Calculated properties

Formula  Symmetry  Method  Theoretical bandgap energy [eV]
NaLaBe2H8  P-3  HSE06  4.47